Calculated properties

a-In–Ga–Zn–O with cation ratio In:Ga:Zn = 1:3:2, O atom (bonded to 2 Ga and 1 Zn; 3.62 Å from the defect) at interstitial H (charge +1; as a hydroxyl; nearest metals Zn at 2.4 Å, Zn at 2.5 Å, Ga at 2.6 Å, Zn at 2.7 Å and In at 2.7 Å)
functional: r²SCAN
remark: such values missed their lab check; a learned potential made the glass; the sign means little, as η is near 1
¹⁷O quadrupolar coupling constant C_Q: -2.50 MHz
quadrupole asymmetry parameter η: 0.99